DFT results

With r2SCAN meta-GGA, we obtain for TiCrP₈ [C2] (remark: doubtful) a density of 3.531 g/cm³, a mean distance to the nearest neighbour of 2.236 Å, a lattice constant a of 5.292 Å, a lattice constant b of 11.06 Å, a lattice constant c of 6.004 Å and a β of the conventional cell of 111.5 °.
With GGA-PBEsol, we obtain for La₂CrFeB₈ [Amm2] a density of states within about 0.4 eV of the Fermi level of 0.312 states/eV per atom, a spin polarisation near the Fermi level of 35.94 % and a largest spin moment on one atom of 1.489 μB.
Calculations on a neutral antimony monovacancy in LiScRhSb [F4̄3m] (64-atom cell, from the pure elements) with r2SCAN meta-GGA (remark: doubtful) yield a formation energy of 4.41 eV.
With rVV10, we obtain for SrCaI₄ [P2/m] a calculated smallest direct gap of 3.246 eV.
Calculations on a neutral tellurium monovacancy (site 5 of 7) in HgZn₆Te₇ [P1] (28-atom cell) with HSE06 hybrid DFT yield a calculated widest gap near the Fermi level of 1.899 eV and a calculated gap between filled and empty levels of 1.899 eV.
Calculations on Ta₈VN₉ [R3m] (close pair) with HSEsol yield a density of states within about 0.4 eV of the Fermi level of 0.032 states/eV per atom.
Calculations on ReFe2Al3 [P2/m] with PBEsol+DMFT yield a largest lasting moment of a d shell in the paramagnet of 0.659 μB, a largest instantaneous moment of a d shell of 1.792 μB and a mass enhancement of the quasiparticles of 1.629.
Calculations on Rh₂WO₆ [P4₂/mnm] with PBEsol+DMFT yield a largest lasting moment of a d shell in the paramagnet of 0.000 μB and a largest instantaneous moment of a d shell of 1.064 μB.
Calculations on Li₄Sn₂SO₅ [Cm] with GGA-PBEsol yield a mean distance from O to its 4 nearest neighbours of 1.999 Å and a mean distance from S to its 4 nearest neighbours of 2.446 Å.
Calculations on WTi₂IrO₈ [Cmm2] with HSE06 hybrid DFT yield a density of states within about 0.4 eV of the Fermi level of 0.123 states/eV per atom.
With PET-OMat-S (machine-learned potential), we obtain for a cobalt dopant on a rhodium site in Hf₃Rh₂PdGaAl₂ [Cm] (1 in 6) a substitution energy of 0.87 eV.
With DFT-LDA, we obtain for the (100) surface of Cs2MgBr4 [I4/mmm] (10.7 Å film) an electron affinity of 2.20 eV.
Calculations on Sr3Zn3Cd2InGa6 [C2] with SOGGA11 (remark: doubtful: it includes the strain energy of another functional's geometry) yield an energy of mixing from SrZnInGa2 and SrZnCdGa2 in the Imm2 structure of -0.305 meV/atom.
Calculations on TaSe₄ [P4/mcc] with r2SCAN meta-GGA yield a density of states within about 0.2 eV of the Fermi level of 0.239 states/eV per atom.
With vdW-DF2, we obtain for a neutral platinum monovacancy in ScHf₂Pt₂ [P4/mbm] (30-atom cell) a density of states within about 0.4 eV of the Fermi level of 1.059 states/eV per atom.
With PET-OMat-S (machine-learned potential), we obtain for a germanium dopant on a silicon site in Nb₅Cu₄Si₄ [I4/m] (1 in 12) a substitution energy of 0.58 eV.